First-principles data

According to DFT-PBEsol, a Ge atom occupying an Al lattice site (Ge_{Al}) in rhombohedral gallium aluminum oxide GaAlO3 (R3c) (substitution level 1/8) has a unit-cell parameter a of 4.929 Å, a cell length c of 13.28 Å, a mean distance between the dopant and its 6 nearest neighbours of 2.023 Å and a lattice volume change on a per-atom basis of 2.210 %.

According to DFT-PBEsol, trigonal ordered In0.5Al0.5Sb (P3m1) has a unit-cell parameter a of 4.470 Å, a cell length c of 7.361 Å, a mass density of 5.022 g/cm³, a mean NN distance of 2.710 Å and a separation of the closest pair of atoms of 2.675 Å.

At the DFT-PBEsol level, trigonal indium gallium aluminum phosphide In3Ga2AlP6 (P3m1) shows a unit-cell parameter a of 4.003 Å and a cell length c of 19.67 Å.

According to PBE+D3(BJ), S substituting for Se (site 1 of 3) in Hf2Se3Te (P3m1) (1 in 12) has a unit-cell parameter a of 3.658 Å, a cell length c of 13.04 Å, a mean distance between the dopant and its 3 nearest neighbours of 2.567 Å and a lattice volume change on a per-atom basis of -0.610 %.

According to DFT-r2SCAN, B5P3As2 (R3m) has a unit-cell parameter a of 3.278 Å and a cell length c of 40.15 Å.

According to DFT-PBE, orthorhombic Ag-Cu-Au-Sn compound AgCuAu2Sn2 (Immm) has a unit-cell parameter a of 4.028 Å, a lattice parameter b of 4.277 Å, a cell length c of 13.85 Å, a mass density of 11.18 g/cm³, a mean NN distance of 2.777 Å and a separation of the closest pair of atoms of 2.747 Å.

According to DFT-r2SCAN, trigonal indium gallium arsenide In2GaAs3 (P3m1) has a unit-cell parameter a of 4.220 Å and a cell length c of 10.35 Å.

At the DFT-PBEsol level, a W atom occupying a Ta lattice site (W_{Ta}) (site 2 of 2) in rhombohedral sodium lithium tantalum oxide NaLiTa2O6 (R3) (substitution level 1/8) shows a unit-cell parameter a of 5.356 Å, a cell length c of 13.68 Å, a mean distance between the dopant and its 6 nearest neighbours of 1.939 Å and a lattice volume change on a per-atom basis of -0.043 %.

At the DFT-PBEsol level, a Ni atom occupying a Fe lattice site (Ni_{Fe}) in cubic Sc-Ta-Fe compound ScTaFe2 (Fm-3m) (substitution level 1/16) shows a unit-cell parameter a of 6.062 Å, a mean distance between the dopant and its 8 nearest neighbours of 2.638 Å and a lattice volume change on a per-atom basis of 0.319 %.

At the DFT-PBEsol level, a sheet of VCl3 shows a unit-cell parameter a of 5.923 Å and a thickness d from the bottommost to the topmost atom of 2.700 Å.

According to DFT-PBE, cubic Si (silicon) (I-43m) has a unit-cell parameter a of 10.12 Å.

At the rev-vdW-DF2 level, an As atom occupying a Se lattice site (As_{Se}) (site 3 of 3) in trigonal NbWSe3Te (P3m1) (doped at 1 in 12, biaxially strained by -1% in the (0001) plane) shows a unit-cell parameter a of 3.401 Å, a cell length c of 13.06 Å, a mean distance between the dopant and its 3 nearest neighbours of 2.537 Å and a lattice volume change on a per-atom basis of -0.950 %.

According to DFT-PBE, rutile hafnium oxide has a unit-cell parameter a of 4.860 Å, a cell length c of 3.224 Å, a mass density of 9.181 g/cm³, a mean NN distance of 2.095 Å and a separation of the closest pair of atoms of 2.095 Å. In experiments on HfO2 (phase not stated), the density is 10.01 g/cm³.

At the DFT-PBEsol level, an Al atom occupying a Si lattice site (Al_{Si}) (site 3 of 3) in trigonal PbSiC2 (P3m1) (substitution level 1/12) shows a unit-cell parameter a of 3.387 Å, a cell length c of 16.93 Å, a mean distance between the dopant and its 4 nearest neighbours of 2.074 Å and a lattice volume change on a per-atom basis of 0.178 %.

According to DFT-PBEsol, tetragonal ordered Ge0.5Si0.5O2 (P-421m) has a unit-cell parameter a of 4.309 Å, a cell length c of 5.576 Å, a mass density of 5.285 g/cm³, a mean NN distance of 1.794 Å and a separation of the closest pair of atoms of 1.777 Å.

According to DFT-PBEsol, monoclinic Ge4S2SeTe (Cm) has a unit-cell parameter a of 13.41 Å, a lattice parameter b of 3.911 Å, a cell length c of 6.708 Å, a mass density of 5.358 g/cm³, a mean NN distance of 2.577 Å and a lattice angle β of the conventional cell of 98.56 deg.

At the r2SCAN+D3(BJ) level, orthorhombic niobium tungsten molybdenum selenide Nb2WMoSe8 (Pmm2) shows a unit-cell parameter a of 3.379 Å, a lattice parameter b of 12.88 Å and a cell length c of 5.857 Å.

According to DFT-PBEsol, trigonal Mg2Zn4S3Te3 (P3m1) has a unit-cell parameter a of 4.127 Å and a cell length c of 20.13 Å.

According to DFT-PBE, orthorhombic Mg3AsBi (Pmm2) has a unit-cell parameter a of 4.430 Å, a lattice parameter b of 4.721 Å, a cell length c of 6.673 Å, a mass density of 4.246 g/cm³, a mean NN distance of 2.770 Å and a mean separation ⟨d⟩ between bismuth and its 6 closest neighbors of 2.931 Å.

At the DFT-PBE level, trigonal TaNbCN (P3m1) shows a unit-cell parameter a of 3.035 Å and a cell length c of 5.499 Å.

At the r2SCAN+rVV10 level, a Se atom occupying a Te lattice site (Se_{Te}) in tetragonal SnSiTe (P4/nmm) (substitution level 1/8) shows a unit-cell parameter a of 3.715 Å, a cell length c of 10.74 Å, a mean distance between the dopant and its 4 nearest neighbours of 2.850 Å and a lattice volume change on a per-atom basis of -1.179 %.

At the DFT-PBE level, face-centered cubic cobalt shows a unit-cell parameter a of 3.513 Å, a mass density of 9.027 g/cm³, a mean NN distance of 2.484 Å and a mean separation ⟨d⟩ between cobalt and its 12 closest neighbors of 2.484 Å. In the lab, it shows a = 3.544 Å (γ (β), face-centered cubic) and a density of 8.8 g/cm³ (fcc, 298 K).

At the DFT (LDA) level, Pb substituting for Ba in Ba3W2O9 (R-3c) (1 in 6) shows a unit-cell parameter a of 10.02 Å, a cell length c of 13.70 Å, a mean distance between the dopant and its 12 nearest neighbours of 2.888 Å and a lattice volume change on a per-atom basis of -0.413 %.

At the DFT-r2SCAN level, an As atom occupying a S lattice site (As_{S}) (4-fold site) in covellite copper(II) sulfide (P63/mmc) (doped with 5.56% arsenic) shows a unit-cell parameter a of 3.776 Å, a cell length c of 16.39 Å, a mean distance between the dopant and its 4 nearest neighbours of 2.338 Å and a lattice volume change on a per-atom basis of 0.643 %.